Computed values

Formula & Case & Theory & Remark & Number of broken back bonds in the cell \\
\hline
initially bare amorphous HfO2, after adsorbing 2.5 HCl per nm² & 1.20 nm² cell & r²SCAN+rVV10 & a rebuilt layer, which a real surface needn't reach; one patch of a glass that a learned potential made & 1 \\